DFT-PBEsol run on CaSr2Ba3O6 (space group P-62m) finished: energy of formation = -2.69 eV/atom
DFT (r2SCAN) run on Ga2AuAg7Sb (space group Cm) finished: energy of formation = 0.02 eV/atom
DFT-PBEsol run on Ti2CoNiPt4Al4 (space group Cm) finished: energy of formation = -0.76 eV/atom
DFT-PBEsol run on Li2O (space group P42/mnm) finished: energy of formation = -1.83 eV/atom; vs lab value: Li2O (fluorite type, Fm-3m): formation enthalpy -142.4 kcal/mol (298 K)